| formula | space group | system | functional | average distance from each atom to its closest neighbor [Å] | distance between the top and bottom atomic planes of the slab [Å] | shortest nearest-neighbor distance [Å] |
|---|---|---|---|---|---|---|
| LiMgPdSn (110) surface | F-43m | slab thickness = 4.5 Å | r2SCAN | 2.685 | 3.168 | 2.625 |